| crystal | space group | case | theory | result |
|---|---|---|---|---|
| ScInAl2N4 | I-4 | +2.4% uniaxial strain along [001], other dimensions held | GGA-PBEsol | average nearest-neighbor distance 1.973 angstrom; shortest N–neighbor distance in the first coordination shell 1.918 angstrom; longest N–neighbour distance in the first coordination sphere 2.174 angstrom |
| TaWCrC | P-3m1, trigonal | P-3m1-ordered, unlike-pair fraction 17% | DFT-LDA | volume per atom 12.6 Å³ per atom |